Calculated properties

a rearranged form of bare monoclinic HfO2(001), after adsorbing 11.4 HBr per nm², 1.05 nm² cell / r²SCAN+rVV10 (remark: a rebuilt layer, which a real surface needn't reach) / Bader charge state (average net charge) of newly added H attached to 1 O: 0.62 e / average H-O distance for added H with 1 bonded O neighbors: 0.985 Å
(101) surface of α-cristobalite SiO<sub>2</sub> at an initial F coverage of 4.9 nm⁻² and an added HF coverage of 2.5 nm⁻², 1.63 nm² surface cell / r²SCAN+rVV10 (remark: a rebuilt layer, which a real surface needn't reach) / Bader charge state (average net charge) of newly added H attached to 1 O: 0.64 e / average H-O distance for added H with 1 bonded O neighbors: 0.966 Å
reorganized amorphous Si<sub>3</sub>N<sub>4</sub> surface with NH<sub>2</sub> and NH terminations after displacement of 1.7 NH<sub>2</sub> nm⁻² by F, 1.16 nm² surface cell / r²SCAN+rVV10 (remark: one patch of a glass that a learned potential made) / Bader charge state (average net charge) of newly added F attached to 1 Si: -0.89 e / average F-Si distance for added F with 1 bonded Si neighbors: 1.611 Å